When YRu3Si2 (space group P6/mmm) (+3% equibiaxial strain in (10-10)) is calculated with PET-MAD-S 1.6 (machine-learned potential), the strain energy per atom is 29.04 meV atom⁻¹ and the direction-averaged in-plane stress σ_ip (positive for tension) is 9.388 GPa.